Computed values

crystal  case  functional  remark  net Bader charge of the adsorbate [e]  Δφ on adsorption [eV]  upper end of the adsorbate's harmonic vibrational spectrum [cm⁻¹]
MoO2Br2 on Mo(321) with 5.4 preadsorbed Al atoms per nm²  simulation cell of 1.11 nm² in the surface plane  rev-vdW-DF2  it may split as it lands  -3.16  -0.03  542
HCO/Ir(111) with 3.1 acac nm⁻² preadsorbed  1.61 nm² cell, acac: acetylacetonate  rev-vdW-DF2  the layer rearranges into a lower form than its reference; the layer has a lower arrangement that the search missed; the search may have missed a lower arrangement of the layer  -0.35  -0.11  2901